Simulation summary

We ran r²SCAN + transition-state theory with r²SCAN vibrations on V_Al-V_Mo divacancy in Al5Mo (R-3c) (remark: this method missed its lab check on diffusion in compounds; a lower path may exist; uses lower magnetic states in which it wasn't relaxed) and found that its log10 D_defect (cm²/s) at 300 °C, in-plane (⊥ c) is -32.9. We ran PBEsol + transition-state theory with r²SCAN vibrations on Si_ad on Si/Ta-terminated Ta2Si(101) (CuAl2 type) (unreconstructed surface, lowest-energy termination) (remark: the same calculation in r2SCAN missed its lab check on pure metals' adatoms; this ideal face wouldn't be stable in equilibrium; the path runs obliquely to this direction) and found that its decimal logarithm of the defect diffusivity in cm²/s for surface migration across [-1-11] at 300 °C is -20.2. When the Si vacancy on Pd/Si-terminated Fe2P-type Pd2Si(11-21) (top atoms shifted to the lowest form found in the cut's own cell) is calculated with r²SCAN + transition-state theory with r²SCAN vibrations (remark: this method missed its lab check on pure metals' adatoms; the vibrations may not be converged with the k-points; may depend on the cell's size; may not be converged with the cell's size; the crystal distorts easily, so it may depend on the cell; may be far off, as the crystal is nearly unstable), the decimal logarithm of the defect diffusivity in cm²/s for surface migration across [11-2] at 300 °C is -17.2, the log10 [δ_sD_s (cm³/s)] across [11-2], 100 °C, stoichiometric compound is -44.9, the log10 [δ_sD_s (cm³/s)] across [11-2], 300 °C, stoichiometric compound is -32.3 and the log10 [δ_sD_s (cm³/s)] across [11-2], 400 °C, stoichiometric compound is -28.7. We ran PBEsol + transition-state theory with r²SCAN vibrations on an Au interstitial (Au_i) in AlAu (P21/m) (lattice parameter β = 92 deg) (remark: the same calculation in r2SCAN missed its lab check on diffusion in compounds) and found that its common logarithm of the defect's diffusion coefficient, in cm²·s⁻¹, at 300 °C across (001) is -10.2. We ran PBEsol + transition-state theory with r²SCAN vibrations on the Mo adatom on Mo/Si-terminated A15 Mo3Si(100) (unreconstructed surface, lowest-energy termination) (remark: the same calculation in r2SCAN missed its lab check on pure metals' adatoms) and found that its log10 of the single-defect diffusivity D in cm²/s at T = 300 °C along the slower of two orthogonal in-plane directions is -19.1, its decadic logarithm of δD in cm³ s⁻¹ for mass transport by surface diffusion at 100 °C along the slower of two mutually perpendicular surface axes, with the crystal at stoichiometry is -53.5, its decadic logarithm of δD in cm³ s⁻¹ for mass transport by surface diffusion at 300 °C along the slower of two mutually perpendicular surface axes, with the crystal at stoichiometry is -38.2 and its decadic logarithm of δD in cm³ s⁻¹ for mass transport by surface diffusion at 400 °C along the slower of two mutually perpendicular surface axes, with the crystal at stoichiometry is -34.0. We ran RPBE + transition-state theory with r²SCAN vibrations on V_Ti-V_Si divacancy in TiSi2 (titanium disilicide) (Fddd) (a < b < c axis setting) (remark: the same calculation in r2SCAN missed its lab check on diffusion in compounds; a lower path may exist) and found that its lg D of the migrating defect in the [100] direction (a axis), D in cm² s⁻¹, 300 °C is -15.2. We ran PBEsol + transition-state theory with r²SCAN vibrations on V_Cu-V_Al divacancy in CuAl2 (copper dialuminide) (I4/mcm) (remark: the same calculation in r2SCAN missed its lab check on diffusion in compounds; a lower path may exist) and found that its log10 D_defect (cm²/s) at 300 °C, in-plane (⊥ c) is -9.2. When Si on Hf's site paired with one Hf vacancy in HfSi2 (Cmcm) is calculated with r²SCAN + transition-state theory with r²SCAN vibrations (remark: this method missed its lab check on diffusion in compounds; a lower path may exist), the lg D of the migrating defect in the [100] direction (a axis), D in cm² s⁻¹, 300 °C is -31.2. We ran r²SCAN + transition-state theory with r²SCAN vibrations on interstitial Pt in Pt2Al3 (P-3m1) (remark: this method missed its lab check on diffusion in compounds; a lower path may exist) and found that its log₁₀ of the defect's own diffusivity parallel to c (cm²/s, not multiplied by defect concentration) at 300 °C is -29.3. We ran r²SCAN + transition-state theory with r²SCAN vibrations on Al-Sc divacancy in Al2Sc (Fd-3m) (remark: this method missed its lab check on diffusion in compounds) and found that its log10 of the defect diffusion coefficient in cm²/s at 300 °C is -10.0. When a single Ta adatom on the Si-terminated (10-11) surface of C40-TaSi2 (as-cleaved surface cell kept, top atoms shifted to the lowest minimum found) is calculated with PBEsol + transition-state theory with r²SCAN vibrations (remark: the same calculation in r2SCAN missed its lab check on pure metals' adatoms; its lowest form is Ta on Si's site plus Si adatom; a lower path may exist), the log10 of the defect diffusion coefficient along [010] in cm²/s at 300 °C is -16.9, the log10 of the mass-transfer surface diffusivity δ_s·D_s in cm^3/s along [010] at 100 °C, stoichiometric composition is -50.9, the log10 of the mass-transfer surface diffusivity δ_s·D_s in cm^3/s along [010] at 300 °C, stoichiometric composition is -37.0 and the log10 of the mass-transfer surface diffusivity δ_s·D_s in cm^3/s along [010] at 400 °C, stoichiometric composition is -33.2. When the Si adatom on Ni-terminated δ-Ni2Si(100) (unreconstructed surface, lowest-energy termination) is calculated with RPBE + transition-state theory with r²SCAN vibrations (remark: the same calculation in r2SCAN missed its lab check on pure metals' adatoms), the decimal logarithm of the defect diffusivity in cm²/s for surface migration across [010] at 300 °C is -7.7, the log10 [δ_sD_s (cm³/s)] across [010], 100 °C, stoichiometric compound is -26.2, the log10 [δ_sD_s (cm³/s)] across [010], 300 °C, stoichiometric compound is -20.3 and the log10 [δ_sD_s (cm³/s)] across [010], 400 °C, stoichiometric compound is -18.7. We ran PBEsol + transition-state theory with r²SCAN vibrations on Al vacancy in Al3Ta (I4/mmm) (D022 structure) (remark: the same calculation in r2SCAN missed its lab check on diffusion in compounds) and found that its log₁₀ of the defect's own diffusivity parallel to c (cm²/s, not multiplied by defect concentration) at 300 °C is -12.2. When a Si interstitial (Si_i) in ScSi (scandium monosilicide) (Cmcm) is calculated with PBEsol + transition-state theory with r²SCAN vibrations (remark: the same calculation in r2SCAN missed its lab check on diffusion in compounds; a lower path may exist), the log10(D_defect,b / cm² s⁻¹) at 300 °C is -18.5. When interstitial Al in Al6Re (Cmcm) is calculated with RPBE + transition-state theory with r²SCAN vibrations (remark: the same calculation in r2SCAN missed its lab check on diffusion in compounds), the log10(D_defect,b / cm² s⁻¹) at 300 °C is -7.1. We ran r²SCAN + transition-state theory with r²SCAN vibrations on the Rh adatom on the mixed Al/Rh-terminated RhAl(211) surface (CsCl structure) (ideal bulk termination) (remark: this method missed its lab check on pure metals' adatoms; a lower path may exist; uses lower magnetic states in which it wasn't relaxed; this ideal face wouldn't be stable in equilibrium) and found that its decimal logarithm of the defect diffusivity in cm²/s for surface migration across [01-1] at 300 °C is -20.6, its log10 [δ_sD_s (cm³/s)] across [01-1], 100 °C, stoichiometric compound is -54.3, its log10 [δ_sD_s (cm³/s)] across [01-1], 300 °C, stoichiometric compound is -38.1 and its log10 [δ_sD_s (cm³/s)] across [01-1], 400 °C, stoichiometric compound is -33.5.